Compound	Symmetry	Case	observed	Theory	Remark	Result
Lu3PbC	Pm-3m, #221	-	-	r2SCAN meta-GGA	-	V/N 21.6 A^3/atom
Hf6N6TeS2	P-31m, #162	-	-	DFT (PBEsol)	without LO-TO splitting	highest phonon wavenumber at q = 0 (without LO–TO splitting) 676 cm-1
MgB2GeO6	R-3, #148	+4.5% [1-100]/[0001] shear strain	-	HSE06 hybrid DFT	-	mean NN distance 1.493 Å; smallest first-neighbour distance of oxygen 1.373 Å; d_max from O to its first coordination shell 1.375 Å
Sn3As4	P-43m, #215	external pressure of 1 GPa	-	r2SCAN meta-GGA	-	CBM effective mass 0.18 m_e
BiFeO3	P4mm	+1.5% uniaxial strain along [100]	unstrained BiFeO3 (R3c): ordered moment 3.75 μB (for Fe)	HSE06 hybrid DFT	-	highest spin magnetic moment among all atomic sites 4.085 Bohr magnetons
Ge3Si2C	Cm, #8	ε_biax = -1% in the (001) plane	-	DFT (PBEsol)	-	density of electronic states g(E) within roughly 0.2 eV on either side of the Fermi level 0.113 states/eV per atom; E_strained − E_unstrained 2.363 meV/atom; mean in-plane stress σ∥ (positive = tensile) -1.997 GPa
PtTa2Te5Se	Cm, #8	-	-	optB86b-vdW	doubtful: it includes the strain energy of another functional's geometry	formation energy per atom -0.36 eV/atom
Ti3VC2P2	P-3m1, #164	-	-	r2SCAN meta-GGA	-	formation energy per atom -1.08 eV/atom
GdNi2P2	I4/mmm	-	-	HSE06 hybrid DFT	-	density of electronic states g(E) within roughly 0.2 eV on either side of the Fermi level 0.218 states/eV per atom; spin polarisation near the Fermi level 6.21 %; highest spin magnetic moment among all atomic sites 6.886 Bohr magnetons
BaRuPF	P4/nmm	+2% uniaxial strain along [100]	-	HSE06 hybrid DFT	-	calculated band gap 0.00 eV
C4Cl3CoO4Pb	R3, #146	at the lattice parameters of C4Cl3CoO4Sn	-	rVV10	-	softest optical mode frequency at q = 0 (negative if unstable) 48.35 cm-1
CoAuSn	I4/mmm, #139	-	-	MACE-MPA-0 (machine-learned potential)	-	V/N 17.6 A^3/atom
Ti3NO2	P-3m1, #164	-	-	OFR2	-	density of electronic states g(E) within roughly 0.2 eV on either side of the Fermi level 0.535 states/eV per atom
hexagonal ZrO	-	ε_biax = +1.5% in the (0001) plane	-	r2SCAN meta-GGA	-	a-axis lattice constant 5.366 Å; lattice parameter c 3.160 Å; mass density 6.780 g/cc; mean NN distance 2.200 Å; smallest first-neighbour distance of oxygen 2.164 Å; d_max from O to its first coordination shell 2.272 Å
HgMg5Se4Te2	P3m1, #156	-	-	DD-RSH-CAM	-	calculated band gap 1.73 eV
GaB2NP2	P3m1, #156	-	-	HISS	-	B0 186 GPa